## Ta2Nb3O12 (Pbcn)
r2SCAN results
local magnetic moment on Ta: 0.08 Bohr magnetons

## YSe (P-6m2)
r2SCAN results
local magnetic moment on Y: 0.32 Bohr magnetons

## CuMgMn3O8 (C2/m)
r²SCAN+U results
local magnetic moment on Cu: -0.95 Bohr magnetons

## Sc6Sn2O (P-3m1)
r2SCAN results
local magnetic moment on Sc: 0.36 Bohr magnetons
local magnetic moment on Sn: -0.10 Bohr magnetons

## Ti5Ru4Ir (P4/mmm)
r2SCAN results
local magnetic moment on Ir: 0.17 Bohr magnetons

## Mn4AuC2As (P-6m2)
r2SCAN results
local magnetic moment on Au: 0.05 Bohr magnetons
local magnetic moment on C: -0.08 Bohr magnetons
local magnetic moment on As: 0.07 Bohr magnetons

## RbPuH2Cl8 (P-1)
r²SCAN+rVV10 results
local magnetic moment on Pu: 3.15 Bohr magnetons

## Ba2CaAuO6 (Fm-3m)
r2SCAN results
local magnetic moment on Au: 0.14 Bohr magnetons
local magnetic moment on O: 0.13 Bohr magnetons